With r²SCAN, we obtain for YAcS3 (space group Cmcm, no. 63) a volume per atom of 25.8 Å3/atom.
With r2SCAN+rVV10, we obtain for ordered In0.5Ga0.5S (space group P6_3mc, no. 186) a volume per atom of 23.9 Å3/atom.